Calculated properties

hexagonal V4AuSnC2 (P-6m2, hexagonal) was studied in DFT-HSE06, where its computed band gap equals 0.0 eV. monoclinic W4Se3STe4 (Pm, monoclinic) was studied in DFT-HSE06, where its computed band gap equals 1.0 eV. orthorhombic Co2PtNiAlSi (I212121, orthorhombic) ((100)-plane biaxial strain: -1%) was studied in DFT-HSE06, where its computed band gap equals 0.0 eV. rhombohedral TaS2 (R-3m, rhombohedral) (under biaxial strain of -2.4% in the (0001) plane, other dimensions fixed) was studied in HSE06+D3(BJ), where its computed band gap equals 0.0 eV. Within HSEsol, tetragonal BaPtZn2Sn (I4mm, tetragonal) is found to have a computed band gap of 0.0 eV. Within DFT-HSE06, rhombohedral Sr2SeTe (R-3m, rhombohedral) is found to have a computed band gap of 2.5 eV. Within DFT-HSE06, orthorhombic Rh2CuSi (Immm, orthorhombic) is found to have a computed band gap of 0.0 eV. Within OFR2, tetragonal Ti2GaSb3 (P-4m2, tetragonal) (lattice parameters set to Zr2GaSb3 values) is found to have a computed band gap of 0.0 eV. tetragonal Au3Al (P4/mmm, tetragonal) was studied in optPBE-vdW, where its computed band gap equals 0.0 eV. Within DFT (LDA), trigonal Ba2TiMnSe6 (P-3m1, trigonal) (remark: not the ground state) is found to have a computed band gap of 0.0 eV. Within DFT-HSE06, monoclinic Li2YSbTe2Se2 (P2/m, monoclinic) is found to have a computed band gap of 1.1 eV. orthorhombic Zr2Ru3PdSi3 (Amm2, orthorhombic) was studied in AM05, where its computed band gap equals 0.0 eV. Within DFT-r2SCAN, rhombohedral TaW2B6 (R-3m, rhombohedral) is found to have a computed band gap of 0.0 eV. cubic MgZrRu4 (F-43m, cubic) was studied in DFT-HSE06, where its computed band gap equals 0.0 eV. Within DFT-PBEsol, orthorhombic Sc3Sb2Se (Immm, orthorhombic) (uniaxial [100] strain of -2.4%) is found to have a computed band gap of 0.0 eV. Cs2Ga2As2O (C2/m) (+2.25% shear strain between [100] and [010]) was studied in PBE0, where its computed band gap equals 2.3 eV.